- WSTe in R3m, +1.5% shear strain between [0001] and [1-100]: PBE0@PBE theoretical band gap 1.50 eV
- ZrTaC2 in R-3m, +2.4% uniaxial strain along [0001], other dimensions held: r2SCAN+rVV10 theoretical band gap 0.00 eV
- Hg6SSe2Te3 in P3m1: PBE0 (remark: doubtful: the k-mesh, or the interpolation on it, may be too coarse) theoretical band gap 0.50 eV
- cubic Ga3InSb4 in P-43m: optB88-vdW theoretical band gap 0.00 eV [expt.: Ga0.75In0.25Sb (alloy, F-43m): band gap 0.5 eV (polycrystal, 300 K, electrical and optical)]
- rock-salt RbI in Fm-3m: PBEsol0 theoretical band gap 5.29 eV [expt.: band gap 6.1 eV (rocksalt)]
- 2H-WSe2 in P63/mmc, -1.2% biaxial strain in the (0001) plane: PBE0@PBE theoretical band gap 1.94 eV [expt.: unstrained WSe2 (2H, P63/mmc): band gap 1.2 eV (bulk, indirect)]
- tetragonal Li2Na3F5 in I4/mmm: DFT-PBEsol theoretical band gap 6.42 eV
- tetragonal TiPbO3 in P4mm, under biaxial strain of +1.2% in the (100) plane: DFT (LDA) theoretical band gap 1.48 eV
- Sb4S3SeTe2, 2D sheet, uniaxial strain of +2% parallel to the shortest primitive vector: PW91 theoretical band gap 0.62 eV
- BiInSe3, sheet, +1.6% biaxial strain in its plane: DFT-r2SCAN theoretical band gap 1.36 eV
- hexagonal Ga3AlB4N4P4 in P-6m2, +3% (0001) biaxial strain, out-of-plane dimension fixed: optB88-vdW theoretical band gap 0.30 eV
- monoclinic Mo3CrO12 in Pm, uniaxial [010] strain of +0.5%: rVV10 theoretical band gap 1.05 eV